| crystal | space group | theory | result |
|---|---|---|---|
| La4P3Se | Pm-3m | r²SCAN+rVV10 | net magnetic moment μ 0.00 μB/atom |
| H6 Ir1 Mg2 | Fm-3m, No. 225 | r²SCAN | cell volume per atom 8.1 Å3/atom |